free-standing 2H-WTe2 monolayer with P at the Te site / rev-vdW-DF2 (remark: such values missed their lab check) / trap level Et − Ev (+1/0) -0.21 eV / trap depth Ec − Et (+1/0) 1.31 eV / defect level ε(+1/0) with respect to the vacuum level -5.11 eV / trap level Et − Ev (0/−1) 0.36 eV / trap depth Ec − Et (0/−1) 0.73 eV / defect level ε(0/-1) with respect to the vacuum level -4.53 eV
ZnPtSc in Cmcm, #63, r2SCAN structure, axes a < c < b / LAK / ballistic-limit conductance per cross-sectional area, current crossing the (001) plane 0.556 ×10¹⁵ S/m² / ballistic-limit conductance per cross-sectional area, current crossing the (100) plane 0.669 ×10¹⁵ S/m² / ballistic-limit conductance per cross-sectional area, current crossing the (010) plane 0.444 ×10¹⁵ S/m² / ballistic-limit conductance per cross-sectional area, current crossing the (110) plane 0.647 ×10¹⁵ S/m² / ballistic-limit conductance per cross-sectional area, current crossing the (101) plane 0.619 ×10¹⁵ S/m² / ballistic-limit conductance per cross-sectional area, current crossing the (011) plane 0.514 ×10¹⁵ S/m²
a shorted capacitor of tetragonal (P4mm) BaTiO3 (001) between V(001) electrodes, 16 cation planes thick, ending in TiO2 below and BaO above, bcc V strained to fit the film, abrupt single-domain model, polarized away from the top interface, reached by spontaneous reversal from the opposite polarity, at the interface that the polarization points away from / r2SCAN+rVV10 (remark: not checked against measurements; the electrode is strained by up to 5.9%) / distance between the film's outermost cation plane and the first electrode plane 2.64 Å / buckling of the first electrode layer 0.55 Å / net charge of the nearer electrode half by Bader partitioning, normalised to interface area 2.19 e/nm² / average net Bader charge of the outermost O in the film -1.30 e / maximum height of the film's O atoms above its outermost cation plane 0.56 Å
Ru(0001) (clean surface), reaction HfCp(NMe2)3 → Hf(C5H5)(NMe2)2* + NMe2* (HfCp(NMe2)3 = (cyclopentadienyl)tris(dimethylamido)hafnium) at a full inhibitor layer of CF3COOH (bound by CF3COOH → C2O2F3* + ½ H2; 6.3 per nm²), less one molecule per cell,, 1.57 nm² cell / r2SCAN+rVV10 (remark: not checked against measurements; an unconfirmed saddle; the adsorbed precursor is ionized, so this holds only at about one per cell; the inhibitors move aside, over an unknown barrier) / reaction barrier from the adsorbed state 1.66 eV
clean amorphous Al2O3, surface O atom (bonded to 3 Al; 0.7 Å below the surface's top heavy atom) / PBEsol ΔSCF on r2SCAN+rVV10 geometries (remark: one small patch, and a learned potential made the glass) / O 1s binding energy (referenced to the vacuum level, calibrated to one measured line) 536.54 eV / oxygen 1s core-electron binding energy shift (ΔCEBE) from the same level in the substrate -0.35 eV
Pt5 cluster on Cu(100), lowest form found, unreacted with the surface / DFT (PBEsol) (remark: the same calculation in r2SCAN+rVV10 missed its lab check; a larger cell may hold a lower, longer shape) / cluster binding energy per atom vs. separated adatoms on the surface (positive = bound) 0.41 eV / E_detach (one atom to an isolated adatom) 0.74 eV / E_f/atom, referenced to the bulk metal 0.42 eV / dissociation energy into adsorbed 3-atom and 2-atom clusters 0.67 eV
freestanding (001)-oriented brookite (Pbca) TiO2 film 6 cation layers thick, indexed on a 9.2 × 5.4 × 5.1 Å cell, with 2 NH3 taken up on each face per 50 Å² cell / r2SCAN+rVV10 (remark: not checked against measurements) / effective coordination number in cation layer 1 from the surface, averaged over both faces 4.8 / effective coordination number in cation layer 2 from the surface, averaged over both faces 5.7 / effective coordination number in cation layer 3 from the surface, averaged over both faces 5.7
the gas-phase reaction W(NH2)6 → W(NH2)5 + NH2 / a collision-limit estimate on ωB97M(2)//PBE0-D3(BJ) (remark: not checked against measurements) / upper bound on log10(k∞/s⁻¹) at 200 °C -4.9 / upper bound on log10(k∞/s⁻¹) at 300 °C -0.5 / upper bound on log10(k∞/s⁻¹) at 400 °C 2.6
reaction NbH3(Cp)* → NbH2(Cp)* + H* on Si-terminated NbSi2(10-12) / r2SCAN+rVV10//rev-vdW-DF2 (remark: the same calculation in rev-vdW-DF2 missed its lab check; the surface itself rearranges) / transition-state energy relative to the adsorbed reactant 0.33 eV
a free-standing (101) film of 6 cation layers cut from rutile (P42/mnm) SnO2, with 1 HF taken up on each face per 27 Å² cell / r2SCAN+rVV10 (remark: not checked against measurements) / ⟨d(F–cation)⟩ for surface F bound to 1 cation 1.97 Å / ⟨q_Bader⟩ for surface F coordinated by 1 cation -0.74 e / mean bond length of surface oxygen with 2 cation neighbours 1.97 Å / average Bader charge of surface O_2c -1.21 e / mean bond length of surface oxygen with 3 cation neighbours 2.09 Å / average Bader charge of surface O_3c -1.29 e
gas-phase dissociation Mo(NtBu)Br2 → Mo(NtBu)Br + Br / ωB97M-V//ωB97X-D3(BJ) (remark: not checked against measurements) / bond cleavage energy at 0 K 3.57 eV
Hf(NEtMe)4 adsorbed on β-Si3N4(0001) with 6.0 OH and 6.0 NH per nm², coverage 0.67 per nm², reacted: HfC12H33N4 (with H from the surface, on O) / RPBE-D3//r2SCAN+rVV10 (remark: not checked against measurements; the surface is metastable, as it has a lower form; other products may be lower) / E_ads for reactive adsorption from the gas phase (negative if exothermic) -1.83 eV